Computed values

According to PET-OMat-S+D3(BJ) (machine-learned potential), HgIn2PbI3Cl [Cm] has a transverse speed of sound in a polycrystal of 1.097 km/s and an elastic Debye temperature of 112.0 K.